* YAl$_{2}$GaN$_{4}$ [Pmm2]: PBEsol lowest zone-center optical phonon frequency (negative if imaginary) 127.1 1/cm, average electronic part of the relative permittivity 5.972, direction-averaged n(0) 2.444
* In$_{2}$AlAs$_{2}$Bi [Imm2]: PET-OMat-S (machine-learned potential) (remark: metallic, and in good metals electrons carry most of the heat; the lattice part leaves out scattering by electrons, so may be too high) lowest zone-center optical phonon frequency (negative if imaginary) 36.60 1/cm, directionally averaged lattice thermal conductivity κ$_{L}$ at 300 K 5.619 W/(m K), isotropic average of the lattice thermal conductivity tensor at 300 K in the absence of isotopic disorder 5.622 W/(m K)
* LaCu$_{2}$Au [P4/mmm], on the lattice of LaPd2Au: PBEsol lowest zone-center optical phonon frequency (negative if imaginary) -87.32 1/cm
* TaIrPtNi [I$\bar{4}$m2]: PBEsol lowest zone-center optical phonon frequency (negative if imaginary) 119.6 1/cm